r²SCAN gives a neutral missing Y atom (v_Y) (14-fold site) in Y3ZrRh4 in P4/mmm (32-atom simulation cell) a D(E) averaged from about 0.4 eV below to about 0.4 eV above E_F of 0.499 states/eV per atom.
LAK gives Mn2RhAuSb2 in P-4m2 (remark: doubtful) a D(E) averaged from about 0.4 eV below to about 0.4 eV above E_F of 0.336 states/eV per atom.
r²SCAN gives In substituting for Ru in RuCoNi2Al4 in P4/mmm (1 in 4) a D(E) averaged from about 0.4 eV below to about 0.4 eV above E_F of 0.359 states/eV per atom, a near-E_F spin polarization of -0.25 %, a net spin magnetic moment per cell of 4.891 μ_B and a highest spin moment of any atom of 1.086 μ_B.
rev-vdW-DF2 gives a neutral missing Mg atom (v_Mg) in MgSn3 in I4/mmm (32-atom simulation cell) a D(E) averaged from about 0.4 eV below to about 0.4 eV above E_F of 0.530 states/eV per atom.
r²SCAN gives a neutral missing Sc atom (v_Sc) in CaSc2Cu9 in C2/m (36-atom simulation cell) (remark: doubtful: the k-mesh, or the interpolation on it, may be too coarse) a D(E) averaged from about 0.4 eV below to about 0.4 eV above E_F of 0.543 states/eV per atom.
LDA gives La substituting for Sc (site 1 of 2) in Sc3Te4 in Cmmm (1 in 12) a D(E) averaged from about 0.4 eV below to about 0.4 eV above E_F of 0.417 states/eV per atom.
r²SCAN predicts that a neutral Sb vacancy (4-fold site) in Sr2Ir4GeSb3 in P-4m2 (30-atom cell) (remark: doubtful: the average over energy may be far from the value at the Fermi level itself, and can even change the other way) has a D(E) averaged from about 0.4 eV below to about 0.4 eV above E_F of 0.498 states/eV per atom.
HSE06 predicts that a W-for-Ti substitution (W_Ti) (next to 6 C) in Ti8In2C3N3 in P-3m1 (x_W = 3.12%) has a D(E) averaged from about 0.4 eV below to about 0.4 eV above E_F of 0.270 states/eV per atom.
rev-vdW-DF2 gives a neutral missing vanadium atom (Va_V) in VTa4NbC6 in P-3m1 (48-atom simulation cell) a D(E) averaged from about 0.4 eV below to about 0.4 eV above E_F of 0.347 states/eV per atom.
PBEsol gives CaLaFe2O6 in R32 a D(E) averaged from about 0.4 eV below to about 0.4 eV above E_F of 0.419 states/eV per atom, a near-E_F spin polarization of -57.48 % and a highest spin moment of any atom of 2.655 μ_B.
HSE06 predicts that an I-for-Te substitution (I_Te) in Nb3AsTe3 in P6_3/m (substituted fraction x = 1/18) has a D(E) averaged from about 0.4 eV below to about 0.4 eV above E_F of 0.296 states/eV per atom.
LDA gives a Mg-for-Sn substitution (Mg_Sn) (site 3 of 5) in Si6GeSn5 in Cm (substituted fraction x = 1/15) a D(E) averaged from about 0.4 eV below to about 0.4 eV above E_F of 0.151 states/eV per atom.
OFR2 gives Nb2WCN2 in P-6m2 a D(E) averaged from about 0.4 eV below to about 0.4 eV above E_F of 0.243 states/eV per atom.
HSE06 gives the neutral H interstitial (H_i) in Ti2PBi in P6_3/mmc (32-atom simulation cell) a D(E) averaged from about 0.4 eV below to about 0.4 eV above E_F of 0.326 states/eV per atom.
r2SCAN+SOC predicts that In3Al2N4As in Cm has a D(E) averaged from about 0.4 eV below to about 0.4 eV above E_F of 0.059 states/eV per atom.
HSE06 predicts that a Ni-for-Si substitution (Ni_Si) in CaRhSi in P4/nmm (substituted fraction x = 1/8) has a D(E) averaged from about 0.4 eV below to about 0.4 eV above E_F of 0.344 states/eV per atom.
r²SCAN predicts that an Au-for-Pt substitution (Au_Pt) in BaCaPtAl in R3m (x_Au = 14.3%) has a D(E) averaged from about 0.4 eV below to about 0.4 eV above E_F of 0.872 states/eV per atom.
SOGGA11 predicts that a neutral Nb antisite on the Cr site (Nb_Cr) in Nb2CrMn in Fm-3m (32-atom simulation cell) has a D(E) averaged from about 0.4 eV below to about 0.4 eV above E_F of 0.809 states/eV per atom.
r²SCAN predicts that a neutral missing Co atom (v_Co) (next to 4 Co and 4 Fe) in Fe3Co4 in R3m (28-atom simulation cell) has a D(E) averaged from about 0.4 eV below to about 0.4 eV above E_F of 0.645 states/eV per atom, a near-E_F spin polarization of -59.89 %, a net spin magnetic moment per cell of 60.97 μ_B and a highest spin moment of any atom of 2.957 μ_B.
HSE06 predicts that Ca5MgGa2 in Fmmm has a D(E) averaged from about 0.4 eV below to about 0.4 eV above E_F of 0.676 states/eV per atom.
MS0 gives La2Pd3AuAs4 in P-4m2 a D(E) averaged from about 0.4 eV below to about 0.4 eV above E_F of 0.348 states/eV per atom.
MVS gives a W-for-Sc substitution (W_Sc) (site 2 of 2) in Sc4ZnC2Bi in P-6m2 (substituted fraction x = 1/16) a D(E) averaged from about 0.4 eV below to about 0.4 eV above E_F of 0.487 states/eV per atom.
PBEsol gives Ir substituting for Pt in CoPtCu2 in P4mm (1 in 8) a D(E) averaged from about 0.4 eV below to about 0.4 eV above E_F of 0.812 states/eV per atom, a near-E_F spin polarization of -39.75 %, a net spin magnetic moment per cell of 15.22 μ_B and a highest spin moment of any atom of 1.698 μ_B.
PBEsol gives a Cl-for-Te substitution (Cl_Te) in Sc6IrTe2 in P31m (substituted fraction x = 1/12) a D(E) averaged from about 0.4 eV below to about 0.4 eV above E_F of 0.991 states/eV per atom.
LDA gives Ti4SnN2O in Amm2 a D(E) averaged from about 0.4 eV below to about 0.4 eV above E_F of 0.524 states/eV per atom.
PBEsol gives Ca3AlO in Pm-3m a D(E) averaged from about 0.4 eV below to about 0.4 eV above E_F of 0.572 states/eV per atom.
HSE06 predicts that a neutral Hf antisite on the Sc site (Hf_Sc) in ScHf2ZrN4 in P2/m (32-atom simulation cell) has a D(E) averaged from about 0.4 eV below to about 0.4 eV above E_F of 0.249 states/eV per atom.
HSE12s gives a Tl-for-In substitution (Tl_In) (site 2 of 2) in PdIn in P6/mmm (substituted fraction x = 1/18) a D(E) averaged from about 0.4 eV below to about 0.4 eV above E_F of 0.360 states/eV per atom.
PBEsol gives Sn6Sb2TeSe3 in P-1 a D(E) averaged from about 0.4 eV below to about 0.4 eV above E_F of 0.482 states/eV per atom.
r²SCAN gives RuCu4Ni4 in I4/mmm a D(E) averaged from about 0.4 eV below to about 0.4 eV above E_F of 0.845 states/eV per atom, a near-E_F spin polarization of -57.48 %, an isotropic shear modulus μ (Hill approximation) of 74.04 GPa, a modulus of elasticity (Hill average) of 197.4 GPa, a c11 of 327.7 GPa and a c12 of 102.7 GPa.
r²SCAN predicts that Mg2Sc6CO in Fm-3m has a D(E) averaged from about 0.4 eV below to about 0.4 eV above E_F of 0.786 states/eV per atom.
PBEsol gives a F-for-N substitution (F_N) (next to 6 Ta) in Ta2VN3 in P-6m2 (substituted fraction x = 1/12) a D(E) averaged from about 0.4 eV below to about 0.4 eV above E_F of 0.298 states/eV per atom.